Simulation summary

PBE run on niobium vanadium nitride Nb2VN3 (Pmn21, no. 31) finished: volume per atom = 10 Å^3/atom
PBEsol run on EuGe2-type CaSi2 finished: density of states N(E) averaged over approximately EF ± 0.2 eV = 0.203 states/eV per atom, mean carrier speed at the Fermi energy = 6.585 10⁵ m/s
HSEsol run on AlGaPBr, 2D form finished: IP = 5.8 eV
PBEsol run on Ni2GaSb (Pmn21), (100) surface, 5.5 Å film finished: mean NN distance = 2.399 Å, vertical distance between the film's topmost and bottommost nuclei = 4.065 Å, minimum nearest-neighbour distance = 2.354 Å